Computed values

Calculations on PuPt4Ge12 (space group Im-3) with r²SCAN yield an average volume per atom of 18.9 Å^3/atom.